DFT results

With r²SCAN, we obtain for the (100) surface of As2Ba4O (space group I4mm, No. 107) (12.6 Å film) a surface formation energy of 0.60 J m-2. Calculations on the (11-20) surface of SrAuAg (space group P-6m2) (7.1 Å film) with MACE-MPA-0 (machine-learned potential) yield a surface formation energy of 0.61 J m-2. Calculations on the (10-11) surface of Fe4Ni (space group R-3m, No. 166) (8.4 Å film) with r²SCAN yield a surface formation energy of 2.40 J m-2. Calculations on the (10-11) surface of Co4Cu (space group R-3m, No. 166) (4.2 Å film) with SevenNet-0 (machine-learned potential) yield a surface formation energy of 2.26 J m-2. With BEEF-vdW, we obtain for the (10-10) surface of LuIrSn (space group P-62m) (6.4 Å film) (remark: doubtful: it includes the strain energy of another functional's geometry) a surface formation energy of 1.39 J m-2. Calculations on the (11-20) surface of As2LaMgNi2 (space group P-3m1, No. 164) (8.2 Å film) with r²SCAN+rVV10 yield a surface formation energy of 1.31 J m-2. Calculations on the (11-20) surface of NbNiP2 (space group P63/mmc, No. 194) (8.4 Å film) with r²SCAN+rVV10 yield a surface formation energy of 2.28 J m-2. With rev-vdW-DF2, we obtain for the (10-11) surface of TiAg2 (space group P6/mmm) (6.7 Å film) (remark: doubtful: it includes the strain energy of another functional's geometry) a surface formation energy of 1.36 J m-2. Calculations on the (100) surface of Ag4Al (space group I4/m, No. 87) (9.5 Å film) with r²SCAN+D4 yield a surface formation energy of 1.40 J m-2. With HSE06, we obtain for the (001) surface of N3Sr2V (space group C2/c, No. 15) (12.2 Å film) a surface formation energy of 0.97 J m-2. Calculations on the (010) surface of Mo2TaW (space group Immm, No. 71) (9.0 Å film) with HSE06 (remark: doubtful: it includes the strain energy of another functional's geometry) yield a surface formation energy of 3.26 J m-2. With HSE12s, we obtain for the (110) surface of Co2GaGe (space group Fm-3m, No. 225) (8.1 Å film) (remark: doubtful: it includes the strain energy of another functional's geometry) a surface formation energy of 0.17 J m-2. With r²SCAN+rVV10, we obtain for the (110) surface of SnTe3 (space group P4/mmm, No. 123) (12.6 Å film) (remark: doubtful: it includes the strain energy of another functional's geometry) a surface formation energy of 0.28 J m-2. With LDA, we obtain for the (11-20) surface of Ni3Pt (space group R-3m, No. 166) (5.2 Å film) (remark: doubtful: it includes the strain energy of another functional's geometry) a surface formation energy of 2.98 J m-2. Calculations on the (100) surface of PtSr2Zn (space group P21/m, No. 11) (5.8 Å film) with r²SCAN yield a surface formation energy of 0.55 J m-2. With HSEsol, we obtain for the (010) surface of Pb5SSe2Te2 (space group C2/m) (6.6 Å film) (remark: doubtful: it includes the strain energy of another functional's geometry) a surface formation energy of 0.55 J m-2. Calculations on the (110) surface of columbite-type O2Sn (11.0 Å film) with PBEsol yield a surface formation energy of 1.32 J m-2. Calculations on the (010) surface of GeO8TiZr2 (space group Imm2, No. 44) (9.9 Å film) with HSE06 yield a surface formation energy of 0.78 J m-2. With PBEsol, we obtain for the (100) surface of Br2CaClIn (space group Cmcm, No. 63) (8.5 Å film) a surface formation energy of 0.29 J m-2. Calculations on the (0001) surface of La2PPd6 (space group R-3m, No. 166) (5.7 Å film) with r²SCAN+SOC yield a surface formation energy of 1.04 J m-2. With PBEsol, we obtain for the (10-10) surface of CaCu6Y2 (space group P6/mmm, No. 191) (12.5 Å film) a surface formation energy of 1.46 J m-2. With MACE-MPA-0 (machine-learned potential), we obtain for the (100) surface of MnSnTe4Tl2 (space group I-42m, No. 121) (12.6 Å film) (remark: not the ground state) a surface formation energy of 0.09 J m-2. With HSE06, we obtain for the (100) surface of PtAuCuIn (space group I-4m2) (9.9 Å film) (remark: doubtful: it includes the strain energy of another functional's geometry) a surface formation energy of 1.23 J m-2. Calculations on the (11-20) surface of InAl2NAs2 (space group P3m1) (7.7 Å film) with PBEsol yield a surface formation energy of 0.69 J m-2. Calculations on the (010) surface of Nb2C (space group Pnma) (9.2 Å film) with r²SCAN yield a surface formation energy of 3.19 J m-2. Calculations on the (11-20) surface of CSi7Sn2 (space group R3m, No. 160) (3.8 Å film) with r²SCAN yield a surface formation energy of 1.06 J m-2. With PBEsol, we obtain for the (001) surface of HfMn4As2 (space group P42/mnm) (9.4 Å film) (remark: doubtful) a surface formation energy of 2.27 J m-2. With PBEsol, we obtain for the (100) surface of NSnZr3 (space group Cmcm, No. 63) (6.9 Å film) a surface formation energy of 2.08 J m-2. Calculations on the (110) surface of Hf2MnIr (space group P4/mmm) (6.7 Å film) with PBEsol yield a surface formation energy of 2.38 J m-2. Calculations on the (010) surface of Co2Sc2Si (space group C2/c, No. 15) (10.0 Å film) with HSE06 (remark: doubtful: it includes the strain energy of another functional's geometry) yield a surface formation energy of 1.75 J m-2. Calculations on the (100) surface of GeSi2Ti2V (space group Cmmm, No. 65) (10.6 Å film) with LDA (remark: doubtful: it includes the strain energy of another functional's geometry) yield a surface formation energy of 1.91 J m-2. With BLYP, we obtain for the (100) surface of Pt4Si (space group P4/nmm) (3.9 Å film) (remark: doubtful: it includes the strain energy of another functional's geometry) a surface formation energy of 1.17 J m-2.